Calculated properties

formula  space group  case  method  result
GaPt2Ge3  P-4m2, tetragonal  spin-orbit: if heavy  Eliashberg theory (on r2SCAN's linear response, with PBEsol's spin-orbit correction)  coherence length without defects in r2SCAN, with any correction for spin-orbit coupling 4299 nm; product of λ and the phonons' mean square energy in r2SCAN, with any correction for spin-orbit coupling 92 meV²
RuHfP  P4/nmm, tetragonal  -  Eliashberg theory (on r2SCAN's linear response, with PBEsol's spin-orbit correction)  coherence length without defects in r2SCAN, with any correction for spin-orbit coupling 62 nm; product of λ and the phonons' mean square energy in r2SCAN, with any correction for spin-orbit coupling 332 meV²; logarithmic mean energy of the phonons that couple in r2SCAN, with any correction for spin-orbit coupling 16.0 meV